r²SCAN+SOC gives BeCdGe$_{2}$Bi$_{4}$ (I$\bar{4}$) an average volume per atom of 31.7 A^3/atom.
GW (G0W0@LDA) predicts that CsRbCa$_{2}$AsSb (P4mm) has a calculated bandgap energy of 2.09 eV.